According to DFT (r2SCAN), BaO6OsRb2 (space group No. 148) has a shear modulus of 21 GPa and a Young's modulus of 56 GPa.

At the DFT-PBEsol level, GeIn2Te (space group No. 122) shows a shear modulus of 19 GPa and a Young's modulus of 49 GPa.